Simulation summary

r2SCAN with HSE06 band edges predicts that antisite Sr on the Sc sublattice (Sr(Sc)) in orthorhombic Sr2ScGaO5 (remark: further charges may be stable) has a luminescence band width at room temperature for capture of an electron by the defect with charge 0 of 0.76 eV.
hybrid DFT (HSE06) predicts that C on Si's site next to interstitial F in 4H-SiC (P63mc) (remark: the host may rearrange around C_Si–F_i(+1); C_Si–F_i can rearrange into a lower defect) has a total spin moment for q = +1 of 0 μ_B.
r2SCAN+U predicts that the (110) facet of MgV3O7 (No. 62) (O termination above V and 2 O) has an offset of occupied surface levels above the VB edge of 0.58 eV, a surface LUMO depth below the bulk conduction band minimum of 0.56 eV and a direction-averaged surface stress (tensile positive) of 1.0 N/m.
r2SCAN+rVV10 with HSE06 band edges gives ZnMoTeO6 (No. 18) a p-type limit of E_F − E_V of 1.34 eV and an n-type Fermi-level limit below the conduction band edge of 0.81 eV.
DFT (r2SCAN) predicts that the (110) facet of manganese tetraboride (MnB4) (No. 71) (2 B termination above Mn) has a surface formation energy of 2.13 J/m^2.
r2SCAN+rVV10 with HSE06 band edges gives N on Se's site in Ge2TeSe (Pm) (in the growth that favours it most) a formation energy (charge 0, Fermi level at VBM) of 1.86 eV and a formation energy (charge -1, Fermi level at VBM) of 1.86 eV.
hybrid DFT (HSE06) gives a S dopant on a Cl site (S(Cl)) in PrErH2Cl4 (No. 187) (Wyckoff site 2h, x = 1/3, y = 2/3, z = 0.37) (remark: 4f levels left out) a (−1/+1) thermodynamic transition level above the valence band edge of 2.91 eV and a (−1/+1) thermodynamic transition level below the conduction band edge of 2.09 eV.
hybrid DFT (HSE06) gives a Eu dopant on a Ca site (Eu(Ca)) in perovskite calcium zirconium sulfide (No. 62) a (0/+1) thermodynamic transition level above the valence band edge of 0.81 eV and a (0/+1) thermodynamic transition level below the conduction band edge of 1.22 eV.